Computed values

compound	symmetry	functional	total magnetic moment per atom [μ_B/atom]
rubidium tin triiodide	Pnma, no. 62	DFT (r2SCAN)	0.00